First-principles data

When PbSi5C6 [P-4m2] is calculated with GFN1-xTB (tight binding), the lowest optical phonon at the zone centre (negative if imaginary) is 96.82 cm⁻¹.
We ran G0W0+BSE on Rb2MgH4 [I4/mmm] (on the lattice of Cs2MgH4) and found that its binding energy of the lowest direct exciton is 0.750 eV, its energy of the lowest bright exciton is 5.004 eV and its refractive index at 589 nm with excitons is 1.792.
We ran r²SCAN+D3(BJ)-ATM+SOC on GaS₄ScSr [P4/nbm] and found that its volume is 24.4 Å³ per atom.
When SnTi₃ [Pm3̄m] (+1.6% equibiaxial strain in (001), other strain components zero) is calculated with BEEF-vdW, the lowest optical phonon at the zone centre (negative if imaginary) is 144.2 cm⁻¹.